1. TaPdAu in Imm2: DFT (r2SCAN) Pd–Au nearest-neighbor distance 2.81 Å, Ta–Au nearest-neighbor distance 2.81 Å
2. OsMgYb₂O₆ in R3̄: DFT (r2SCAN) Os–O nearest-neighbor distance 1.97 Å, Mg–O nearest-neighbor distance 2.06 Å, Yb–O nearest-neighbor distance 2.24 Å
3. Sc₄COS₂ in P2/m: DFT (r2SCAN) Sc–C nearest-neighbor distance 2.27 Å, Sc–O nearest-neighbor distance 2.34 Å, Sc–S nearest-neighbor distance 2.57 Å
4. ReHgO₄Cl in C2/m: r2SCAN+rVV10 Re–O nearest-neighbor distance 1.72 Å, Hg–O nearest-neighbor distance 2.12 Å, Hg–Cl nearest-neighbor distance 2.32 Å